wurtzite AlN in P63mc, Mg on Al's site next to Sc on Al's site, charge 0, spin 1/2, about Cs symmetry, nucleus: Al with 4 N at 1.87 to 1.90 Å, 1.9 Å from the atom with the most spin by r2SCAN on HSE06 geometries -> quadrupole coupling constant C<sub>Q</sub>(²⁷Al) 5.01 MHz, spin density integrated over the atom's Voronoi cell -0.006 electrons